DFT results

KLaTi2O6 (space group P4/mmm), started as Amm2; DFT (PBEsol); lowest zone-centre optic mode frequency (negative when imaginary) 39.62 1/cm; mean electronic dielectric constant ε_∞ 6.465; n_avg (long-wavelength limit, mean over directions) 2.543; birefringence n_∥ − n_⊥ relative to the optic axis 0.006
Pt2CuTi (space group P4/mmm, tetragonal), at 16 GPa; EAM (force field) (remark: doubtful: it relaxed to a cell whose proportions differ from the given one's by over 8%); average volume per atom 13.5 Å^3/atom
In2O3 (space group P3121), +1% biaxial strain in the (11-20) plane; r2SCAN meta-GGA; E_strain 1.743 meV atom⁻¹; ⟨σ_∥⟩ (tension positive) 2.523 GPa
ordered Hf0.25Ti0.75O2 (space group Cmmm, orthorhombic), +3% biaxial strain in the (100) plane; GFN1-xTB (tight binding); directional harmonic mean hole mass ⟨1/m_h*⟩⁻¹ 0.922 m₀; E_strain 15.82 meV atom⁻¹; ⟨σ_∥⟩ (tension positive) 8.158 GPa
CrTaO4 (space group I41md), +3% biaxial strain in the (001) plane; LDA+U; maximum spin magnetic moment on a single atom 2.815 μ_B
BiSbAs2Cl2 (space group P-6m2, hexagonal); rev-vdW-DF2; density of electronic states g(E) within roughly 0.2 eV on either side of the Fermi level 0.530 states/eV per atom
FeTaS4 (space group Cmmm, orthorhombic), -0.5% biaxial strain in the (001) plane; DFT (PBE); longest S bond length in the first coordination shell 2.472 angstrom; strain perpendicular to the (001) plane 0.307 %
Rb3NbO8 (space group I-42m, tetragonal); DFT (PBE); calculated direct band gap 2.963 eV